We ran r²SCAN on SnPbSi6 [R3m] (remark: without LO-TO splitting) and found that its ω_max(Γ) is 452 cm^-1.